formula & system & method & remark & net Ir gain per ALD cycle at a substrate temperature of 100 °C [atoms/nm²] \\
\hline
AB-type thermal ALD process for Ir on Ir(100) (A = Ir(C$_{2}$H$_{4}$)$_{2}$(acac), B = H$_{2}$O) & doses: 10 Pa for 2 s then 100 Pa for 10 s, with 5 s purges, acac: acetylacetonate & a mean-field microkinetic model on RPBE//rev-vdW-DF2 (worse than guessing on published processes) & this model missed its lab check; the precursor already loosens a ligand as it lands; the model has no sink for the precursor's carbon, so any that stays limits growth; no growth of Ir, with solid C favoured; that may be false, as this functional puts deposition too far uphill & 0.00 \\